Crystal & System & Method & Mean iridium-iridium bond length to the surface before the kick [Å] & q(Ir) of the kicked atom (Bader partitioning, before recoil) [e] & Average Bader charge on the bonded Ir neighbours prior to recoil [e] \\
\hline
bare Ir(111) & recoil ejection of Ir from the surface, kick 25° from the outward normal at a random open azimuth to the Ir atom, which has 9 Ir-Ir bonds to the surface and is outermost, 0.76 nm² cell at 0 K & r²SCAN & 2.70 & -0.06 & -0.02 \\